crystal	symmetry	system	theory	energy relative to the P3m1 structure [meV/atom]
6H-SiC	P63mc	started as P63mc (form 2)	DFT-r2SCAN	-0.27